| Crystal | Space group | Case | Functional | Remark | Relative total energy (P63mc phase taken as zero) [meV atom⁻¹] |
|---|---|---|---|---|---|
| zincblende SiC | - | - | DFT (LDA) | doubtful: it includes the strain energy of another functional's geometry | -0.82 |
| CsCl-type AgI | Pm-3m | - | DFT (LDA) | doubtful: it includes the strain energy of another functional's geometry | 409.1 |
| zincblende HfC | F-43m | - | PET-OMat-S (machine-learned potential) | - | 75.63 |
| MoN | P63mc | started as wurtzite | PW91 | doubtful: it includes the strain energy of another functional's geometry | 243.1 |